crystal	system	functional	remark	result
I4/mcm Ir3Si (001)/Ibam Ba2ZnBi2 (010) interface	-	r2SCAN+rVV10	-	shortest interatomic distance across the interface 2.78 Å; interfacial dipole 2.59 eV
Pm-3m Ni3Ge(110) on F-43m ScPdSb(110)	-	r2SCAN+rVV10	this method failed a lab check: work of separation	ideal work of separation (W_sep) 3.23 J m⁻²
amorphous ZrO2/crystalline Cu3Mo interface, interfacial oxygen 7 nm⁻²	-	DFT (r2SCAN)	a learned potential made the glass	vacuum WF of the gate electrode with the dielectric removed 5.421 eV; rigid work of separation 2.796 J m⁻²
monolayer InSe on Ni(100)	-	r2SCAN+rVV10 with HSE06 band edges	the sheet didn't stay whole; this method failed a lab check: a barrier's change between two contacts, against spectra	Schottky barrier Φ_n 0.506 eV; Schottky barrier Φ_p 1.906 eV
P3121 Te (10-10) deposited on I-42m Cu2ZnGeS4 (110)	-	r2SCAN+rVV10 with HSE06 band edges	-	valence-band offset (Te minus Cu2ZnGeS4) 0.69 eV; conduction-band offset (Te minus Cu2ZnGeS4) -0.56 eV
P-62m Pt2Ge (10-10)/Pc Ag2ZnSiO4 (010) stack	-	r2SCAN+rVV10 with HSE06 band edges	this method failed a lab check: a barrier's change between two metals on one substrate	Schottky barrier Φ_n 0.41 eV; Schottky barrier Φ_p 1.77 eV
Fm-3m NiO (100)/C2/m Al2O3 (100) interface	-	r2SCAN+rVV10	-	ideal work of separation (W_sep) 2.19 J m⁻²; shortest interatomic distance across the interface 1.93 Å; interfacial dipole -0.48 eV
substitutional Pt on the Co site at the CoSi2(001)/Si(001) interface (7-fold model)	1.69 x 10^14 cm^-2	DFT (r2SCAN)	the contact is strongly strained; an idealized interface; this method failed its lab check	energy on the substitutional site in the interior of Si relative to the main interface site 2.19 eV; E(Co site, 1st atomic layer of CoSi2) − E(main interface site) 0.00 eV; ΔE vs. main interface site (Co site, 3rd atomic layer of CoSi2) 0.26 eV; E(Co site, bulk CoSi2) − E(main interface site) 0.43 eV